[r2SCAN+rVV10] Zn3Se2S (Cc, #9), (33-1)-oriented surface: surface energy γ = 0.60 J/m2
[DFT (r2SCAN)] PrB2C2 (P4/mbm), (102) surface: surface energy γ = 1.76 J/m2
[DFT (r2SCAN)] CoAlSi (Pnma, #62), (201)-oriented surface, nonmagnetic calculation (remark: perhaps lowered by a distortion): surface energy γ = 1.23 J/m2
[DFT (r2SCAN)] Rb2ZnSnO4 (Pca21), (100) surface (remark: perhaps lowered by a distortion): surface energy γ = 0.60 J/m2
[DFT (r2SCAN)] Dy2O2S (P-3m1, #164), (01-11)-oriented surface: surface energy γ = 0.84 J/m2
[DFT (r2SCAN)] CuInTe2 (I-42d), (111) surface (remark: may be polar): surface energy γ = 0.43 J/m2
[DFT (r2SCAN)] Ca3Ti2O7 (Cmc21), (010) surface (remark: perhaps lowered by a distortion): surface energy γ = 0.96 J/m2
[DFT (r2SCAN)] Tm2Te3 (Fddd), (013) surface: surface energy γ = 0.41 J/m2
[DFT (r2SCAN)] Si3TeO9 (P6_3/m, #176), (11-23)-oriented surface (remark: may be polar): surface energy γ = 1.42 J/m2
[DFT (r2SCAN)] Ba10CuB5N12 (P4/mmm, #123), (101)-oriented surface (remark: may be polar): surface energy γ = 0.68 J/m2
[r2SCAN+rVV10] AcCuSb2 (I4/mmm, #139), (107)-oriented surface: surface energy γ = 0.93 J/m2
[DFT (r2SCAN)] SrLaAlGeO6 (F-43m, #216), (211)-oriented surface: surface energy γ = 1.43 J/m2
[DFT (r2SCAN)] WP3 (Pnma, #62), (011)-oriented surface: surface energy γ = 1.24 J/m2
[DFT (r2SCAN)] BeGeO3 (R-3c, #167), (01-12)-oriented surface: surface energy γ = 1.18 J/m2
[DFT (r2SCAN)] HfAu9 (C2/m, #12), (20-1)-oriented surface: surface energy γ = 1.06 J/m2
[DFT (r2SCAN)] CaBi2O6 (P-31m), (2-1-12) surface: surface energy γ = 0.83 J/m2